Calculated properties

crystal & symmetry & functional & remark & magnetization M [Bohr magnetons per atom] \\
\hline
LiRhSe2 & P3m1 & r2SCAN meta-GGA & - & 0.00 \\
CaF2-type iron disilicide & - & DFT (PBE) & - & 0.07 \\
Sm₃PbN & Pm3̄m, #221 & r2SCAN meta-GGA & 4f moments left out & 0.00 \\
famatinite In₀.₂₅Ga₀.₇₅As & - & r2SCAN meta-GGA & - & 0.00 \\
Lu₃YAl₄O₁₂ & Pm, #6 & r2SCAN meta-GGA & - & 0.00 \\
Rb₃OCl & I4/mcm, #140 & HSE06 hybrid DFT & - & 0.00 \\
hexagonal antiperovskite Ba3SbN & P63/mmc & r2SCAN meta-GGA & - & 0.00 \\
zirconium nitride fluoride & P3̄m1, #164 & r2SCAN+rVV10 & - & 0.00 \\
Fe₁₇Al₁₂Si₁₁ & P4/mmm, #123 & r2SCAN meta-GGA & - & 0.00 \\
CoTiF8 & C2/m & r2SCAN+U & - & 0.00 \\
VCo₂Be & Fm3̄m, #225 & r2SCAN meta-GGA & - & 0.00 \\
SrMg₄PbSb₂ & R3̄m, #166 & r2SCAN meta-GGA & - & 0.00 \\
RaBe2N2 & I4/mcm & HSE06 hybrid DFT & - & 0.00 \\
Li₂V₈O₅N₅ & P6̄m2, #187 & r2SCAN meta-GGA & the magnetic order is undecided & 0.00 \\
NbVO₂ & R3̄m, #166 & DFT (PBE) & - & 0.00 \\
Hf₉Ni₁₁ & I4/m, #87 & r2SCAN meta-GGA & - & 0.00 \\